{"formula": "Co₃FeMnNi₃", "sg": "P-4m2", "case": "biaxial ε_∥ = -2%, (001) plane", "xc": "r²SCAN", "strain normal to the (001) plane [%]": 2.181}
{"formula": "Cd2ZnS3", "sg": "I-4m2", "case": "-3% biaxial strain in the (001) plane", "xc": "GGA-PBE", "strain normal to the (001) plane [%]": 3.789}
{"formula": "Cu4O3", "sg": "I41/amd", "case": "-3% biaxial strain in the (001) plane", "xc": "GGA-PBE", "strain normal to the (001) plane [%]": 3.114}
{"formula": "HfO₄V", "sg": "P-42₁m", "case": "biaxial ε_∥ = -2%, (001) plane", "xc": "GGA-PBEsol", "strain normal to the (001) plane [%]": 1.470}